Simulation summary

With MACE-MPA-0 (machine-learned potential), we obtain for BaMgAu2Zn2 intermetallic (P-3m1, #164) a lowest zone-center optical phonon frequency (negative if imaginary) of 47.35 cm⁻¹.

With r2SCAN+rVV10, we obtain for BiTaO4 (I41/a) a formation energy of -2.41 eV/atom.